Computed values

r2SCAN gives In$_7$HfMg$_4$ (P-3m1, #164) an electric field gradient V$_{zz}$ at Hf of 16.8 ×10²¹ V/m², a hafnium electric field gradient (EFG) asymmetry parameter of 0.00, a Hf quadrupolar coupling magnitude of 1366 MHz and a highest ν$_{NQR}$(Hf) of 293 MHz.

r2SCAN gives K2EuSi4O10 (P-1) a heat of formation of -2.9 eV per atom.